DFT results

- orthorhombic LaRh5Si2 (lanthanum rhodium silicide) (Immm, no. 71): DFT (PBEsol) net magnetization 0.0 μB per atom